First-principles data

| crystal | symmetry | system | method | remark | result |
|---|---|---|---|---|---|
| ScAu2In | Fm-3m | - | DFT-r2SCAN | - | magnetic moment 0.00 μB per atom |
| Sc₂Ge₂O₇ | Fd3̄m | - | DFT-r2SCAN | - | ρ 5.20 g/cm3; energy relative to competing phases -8 meV/atom; atomization energy per atom 6.02 eV/atom |
| Y6Ni2Rh | Immm | (111) surface, no spin | DFT-r2SCAN | perhaps lowered by a distortion | surface energy γ 1.18 J/m^2 |
| Ni₂MgSi₂ (0 0 1) surface | I4/mmm | spin polarization neglected | DFT-r2SCAN | - | surface energy γ 1.43 J/m^2 |